Calculated properties

At the r2SCAN meta-GGA level, a neutral tantalum vacancy in Ta₂VFe₃ in No. 194 (36-atom cell) (remark: doubtful) shows a mean outward NN displacement Δr around the defect of -0.024 Å and a max. displacement of host atoms of 0.153 Å.